Compound; Case; Method; Isotropic part of the nitrogen-14 hyperfine tensor [MHz]; ¹⁴N dipolar HFCC A_dip (A∥ = A_iso + 2A_dip) [MHz]; ¹⁴N nuclear quadrupole coupling constant [MHz]; Electric field gradient asymmetry parameter; Atomic spin population (Voronoi partitioning) [electrons]; Integrated s spin density inside the atomic PAW sphere [electrons]
AlN; gold substituting for aluminum, charge -1, spin 1/2, about C3v symmetry, nucleus: N with 3 Al at 1.81 to 1.84 Å and 1 Au at 2.20 Å, 2.2 Å from the atom with the most spin, mean of 3 alike; hybrid DFT (HSE06); 2.63; 3.28; 1.63; 0.36; 0.060; 0.002